{"formula": "a 4-atom Ir cluster on TiN(111), with a full layer of NH in the places of the next N", "case": "unreacted with the surface", "xc": "r²SCAN+rVV10", "remark": "this method missed its lab check; a lower flat form between the capping groups may have been missed; rests on an intact structure that is metastable against reacting with the surface; an idealized termination", "energy of the heaped or upright form less the flat-lying form [eV]": -1.05}
{"formula": "4-atom Fe cluster on the Ru(0001) surface", "case": "without surface reaction", "xc": "r²SCAN+rVV10", "remark": "this method missed its lab check; a larger cell may hold a lower, longer shape; the program warned about an electronic state; its magnetic state differs between methods", "energy of the heaped or upright form less the flat-lying form [eV]": 1.54}
{"formula": "Ti_4 cluster supported on a MoS2 monolayer", "case": "without surface reaction", "xc": "PBEsol", "remark": "the same calculation in r2SCAN+rVV10 missed its lab check; rests on an intact structure that is metastable against reacting with the surface", "energy of the heaped or upright form less the flat-lying form [eV]": 0.45}
{"formula": "a 4-atom Ir cluster on bare wurtzite ZnO(10-10)", "case": "unreacted with the surface", "xc": "rev-vdW-DF2", "remark": "the same calculation in r2SCAN+rVV10 missed its lab check; rests on an intact structure that is metastable against reacting with the surface; the flat form isn't level", "energy of the heaped or upright form less the flat-lying form [eV]": 0.24}
{"formula": "Ru_4/Gr", "case": "without surface reaction", "xc": "rev-vdW-DF2", "remark": "the same calculation in r2SCAN+rVV10 missed its lab check", "energy of the heaped or upright form less the flat-lying form [eV]": -0.15}
{"formula": "2-atom iridium cluster on the α-cristobalite SiO2(101) surface functionalized with 4.9 Si-CH3 groups/nm²", "case": "without surface reaction", "xc": "PBEsol", "remark": "the same calculation in r2SCAN+rVV10 missed its lab check; rests on an intact structure that is metastable against reacting with the surface; the flat form isn't level", "energy of the heaped or upright form less the flat-lying form [eV]": -0.23}
{"formula": "4-atom rhodium nucleus on the clean α-Al2O3(0001) surface", "case": "without surface reaction", "xc": "rev-vdW-DF2", "remark": "the same calculation in r2SCAN+rVV10 missed its lab check; the flat form isn't level", "energy of the heaped or upright form less the flat-lying form [eV]": 0.51}
{"formula": "a 6-atom Ru cluster on bare TiC(100)", "case": "unreacted with the surface", "xc": "r²SCAN+rVV10", "remark": "this method missed its lab check", "energy of the heaped or upright form less the flat-lying form [eV]": 1.80}
{"formula": "6-atom Rh cluster on the W(110) surface", "case": "without surface reaction", "xc": "PBEsol", "remark": "the same calculation in r2SCAN+rVV10 missed its lab check", "energy of the heaped or upright form less the flat-lying form [eV]": 3.15}
{"formula": "W_3 supported on CH3-passivated Si(111), every top-layer Si atom capped by a single CH3", "case": "without surface reaction", "xc": "PBEsol", "remark": "the same calculation in r2SCAN+rVV10 missed its lab check; may include a change of the surface itself; rests on an intact structure that is metastable against reacting with the surface; the flat form isn't level", "energy of the heaped or upright form less the flat-lying form [eV]": -0.15}
{"formula": "a 3-atom Co cluster on monolayer WS2", "case": "unreacted with the surface", "xc": "rev-vdW-DF2", "remark": "the same calculation in r2SCAN+rVV10 missed its lab check; rests on an intact structure that is metastable against reacting with the surface", "energy of the heaped or upright form less the flat-lying form [eV]": 0.32}
{"formula": "2-atom Ir cluster on the Co(0001) surface", "case": "without surface reaction", "xc": "RPBE", "remark": "the same calculation in r2SCAN+rVV10 missed its lab check", "energy of the heaped or upright form less the flat-lying form [eV]": 2.35}
{"formula": "a 4-atom Zn cluster on monolayer WSe2", "case": "unreacted with the surface", "xc": "HSE06+D3(BJ)//r²SCAN+rVV10", "remark": "the same calculation in r2SCAN+rVV10 missed its lab check", "energy of the heaped or upright form less the flat-lying form [eV]": 0.00}
{"formula": "clean Ta-terminated θ-TaN(0001) surface with an adsorbed Sn_3 cluster", "case": "without surface reaction", "xc": "PBEsol", "remark": "the same calculation in r2SCAN+rVV10 missed its lab check; the program warned about an electronic state", "energy of the heaped or upright form less the flat-lying form [eV]": 6.04}
{"formula": "rhodium cluster (n = 3) on a bare MgO(100) substrate", "case": "without surface reaction", "xc": "PBEsol", "remark": "the same calculation in r2SCAN+rVV10 missed its lab check", "energy of the heaped or upright form less the flat-lying form [eV]": -0.56}
{"formula": "2-atom Ir cluster on the Rh(111) surface", "case": "without surface reaction", "xc": "PBEsol", "remark": "the same calculation in r2SCAN+rVV10 missed its lab check", "energy of the heaped or upright form less the flat-lying form [eV]": 2.20}